DFT results

Formula	Symmetry	Method	Remark	Mixing energy relative to H₃OI and H₃OCl in the R3m structure [meV per atom]
H₆O₂ICl	R3m	TM	doubtful: it includes the strain energy of another functional's geometry	6.254